amorphous SiO$_{2}$ with 4.1 OH/nm², band of the antisymmetric Si-O stretch of OH bonded to Si (one mode per cell) at the reacting site before the step (O)2Hf(NEtMe)2* + H2O → (O)2Hf(NEtMe)(OH)* + HNEtMe (earlier: Hf(NEtMe)4 binds at O-H and loses NEtMe as HNEtMe, then the grafted group loses NEtMe as HNEtMe to another O-H), 1.5 nm² cell
functional: r²SCAN+rVV10
remark: not checked against measurements; one small patch, and a learned potential made the glass
I$_{IR}$ per cell (E ⊥ surface): 15 km/mol